compound, space group, theory, result
orthorhombic intermetallic Sc2Au, "Pnma, orthorhombic", r²SCAN, formation energy -0.71 eV per atom
monoclinic Sr2Ti6O11N2, "C2/m, monoclinic", r2SCANh, volume 12.3 Å³ per atom
orthorhombic LaInO3, "Pnma, orthorhombic", HSE, computed least direct gap 4.39 eV; computed band gap with spin-orbit coupling 4.38 eV
monoclinic titanium niobium carbide Ti5NbC3, "C2/m, monoclinic", "r2SCAN, from the optical spectrum", plasma energy of the free electrons 3.17 eV